First-principles data

formula, symmetry, theory, V/N [A^3/atom]
MoSi3C4, P3m1, PBE, 11.1
ordered AlAs0.5P0.5, #156, PBE, 22.2